Computed values

Formula	Case	Theory	Remark	Elastic modulus C44 [GPa]	Elastic modulus C55 [GPa]	Elastic modulus C66 [GPa]
polar orthorhombic (Pca21) ZrO2 with 6.25% Ce on the cation sites, the dopants filling adjacent cation planes in turn, normal to the b axis	at zero stress, Zr30Ce2O64 supercell without domain walls, tensor axes: 1 long axis, 3 along P (P = 0 in fluorite)	r2SCAN+rVV10	not checked against measurements	85	85	120
polar orthorhombic (Pca21) Hf0.5Zr0.5O2 with Sc on 6.25% of the cation sites and W on 3.12% of the cation sites	stress-free, one quasi-random Zr15Hf14Sc2WO64 cell, single domain, axis 1 the long one and 3 along the polarization as counted from fluorite	r²SCAN	not checked against measurements	89	83	123
Hf0.5Zr0.5O2:Mg (Pca2₁, 3.12% cation-site substitution, 1.56% of O sites vacant for charge balance)	(001) film, +3% biaxial strain, Zr16Hf15MgO63 SQS cell, single domain, axis 1 = long axis, axis 3 ∥ P (fluorite reference)	PBEsol	not checked against measurements	71	44	80
polar orthorhombic (Pca21) ZrO2 with Y on 6.25% of the cation sites, compensating vacancies on 1.56% of the O sites and uncompensated vacancies on 3.12% of the O sites	stress-free, one quasi-random Zr30Y2O61 cell, single domain, axis 1 the long one and 3 along the polarization as counted from fluorite	r²SCAN	not checked against measurements	78	73	103
Ti-doped polar orthorhombic Hf0.5Zr0.5O2 (Pca2₁) with Ti on 6.25% of cation sites	(001) film, -2% biaxial strain, Hf15Zr15Ti2O64 SQS cell, single domain, axis 1 = long axis, axis 3 ∥ P (fluorite reference)	r²SCAN	not checked against measurements	93	97	146
ZrO2:Y (Pca2₁, 12.5% cation-site substitution, 3.12% of O sites vacant for charge balance)	(111) film, 0% biaxial strain, Zr28Y4O62 SQS cell, single domain, axis 1 = long axis, axis 3 ∥ P (fluorite reference)	r2SCAN+rVV10	not checked against measurements; a more distorted form of the stress-free polar phase is lower	70	67	99
polar orthorhombic (Pca21) HfO2 with Sr on 3.12% of the cation sites and compensating vacancies on 1.56% of the O sites	stress-free, one quasi-random Hf31SrO63 cell, single domain, axis 1 the long one and 3 along the polarization as counted from fluorite	PBEsol	not checked against measurements	87	84	120
Hf0.5Zr0.5O2:Ca (Pca2₁, 3.12% cation-site substitution, 1.56% of O sites vacant for charge balance)	(001) film, -3% biaxial strain, Zr16Hf15CaO63 SQS cell, single domain, axis 1 = long axis, axis 3 ∥ P (fluorite reference)	r²SCAN	not checked against measurements	92	96	141
polar orthorhombic (Pca21) HfO2 with La on 6.25% of the cation sites, Si on 3.12% of the cation sites and compensating vacancies on 1.56% of the O sites	stress-free, one quasi-random Hf29La2SiO63 cell, single domain, axis 1 the long one and 3 along the polarization as counted from fluorite	PBEsol	not checked against measurements; a more distorted form of the stress-free polar phase is lower	78	70	105
polar orthorhombic (Pca21) Hf0.5Zr0.5O2 with Ge on 3.12% of the cation sites	stress-free, one quasi-random Zr16Hf15GeO64 cell, single domain, axis 1 the long one and 3 along the polarization as counted from fluorite	r2SCAN+rVV10	not checked against measurements	89	86	125
HfO2:Sc (Pca2₁, 12.5% cation-site substitution, 3.12% of O sites vacant for charge balance)	(111) film, -2% biaxial strain, Hf28Sc4O62 SQS cell, single domain, axis 1 = long axis, axis 3 ∥ P (fluorite reference)	LDA	not checked against measurements	80	63	107
polar orthorhombic (Pca21) Hf0.5Zr0.5O2 with Al on 6.25% of the cation sites and compensating vacancies on 1.56% of the O sites	(111) film at -1% biaxial strain, one quasi-random Hf15Zr15Al2O63 cell, single domain, axis 1 the long one and 3 along the polarization as counted from fluorite	r²SCAN	not checked against measurements	75	49	96
substoichiometric polar Pca2_1 Hf0.75Zr0.25O2 with uncompensated oxygen vacancies occupying 4.69% of the O sublattice	fully relaxed (zero stress), one Hf24Zr8O61 SQS realization, single ferroelectric domain, Voigt axes 1 ∥ long lattice vector and 3 ∥ P counted from fluorite	r²SCAN	not checked against measurements	90	86	127
Hf0.5Zr0.5O2:Al (Pca2₁, 12.5% cation-site substitution, 3.12% of O sites vacant for charge balance)	(111) film, 0% biaxial strain, Hf14Zr14Al4O62 SQS cell, single domain, axis 1 = long axis, axis 3 ∥ P (fluorite reference)	PBEsol	not checked against measurements; a more distorted form of the stress-free polar phase is lower; linear only in small strains	69	27	63
Te-doped polar orthorhombic HfO2 (Pca2₁) with Te on 6.25% of cation sites	fully relaxed (zero stress), one Hf30Te2O64 SQS realization, single ferroelectric domain, Voigt axes 1 ∥ long lattice vector and 3 ∥ P counted from fluorite	LDA	not checked against measurements	95	100	136
polar orthorhombic (Pca21) HfO2 with 6.25% Si on the cation sites, the dopants filling adjacent cation planes in turn, normal to the b axis	at zero stress, Hf30Si2O64 supercell without domain walls, tensor axes: 1 long axis, 3 along P (P = 0 in fluorite)	r2SCAN+rVV10	not checked against measurements; linear only in small strains	82	56	102